DFT results

one Re atom on a free-standing trigonal-prismatic (1H) MoS2 monolayer with two adjacent S top-bottom pairs missing (at its landing site) was studied in r²SCAN+rVV10, where its Bader partial charge of rhenium equals -0.01 e, its site-projected moment of Re (Hirshfeld scheme) equals 0.26 Bohr magnetons, its M_tot equals 1 Bohr magnetons, its shortest rhenium–molybdenum distance equals 2.31 Å and its shortest rhenium–sulfur distance equals 2.43 Å.